First-principles data

| formula | symmetry | theory | result |
|---|---|---|---|
| WTaS2Se2 | P-6m2 | PBE+D3(BJ) | density of states within about 0.2 eV of the Fermi level 0.437 states/eV per atom |
| In3NPAs | P3m1 | RPBE | density of states within about 0.2 eV of the Fermi level 0.116 states/eV per atom |
| vanadium tungsten nitride VWN2 | Pmm2 | LAK | density of states within about 0.2 eV of the Fermi level 0.485 states/eV per atom; mean Fermi velocity 3.840 10⁵ m/s |
| rutile VO2 | - | DFT-PBEsol | density of states within about 0.2 eV of the Fermi level 0.851 states/eV per atom |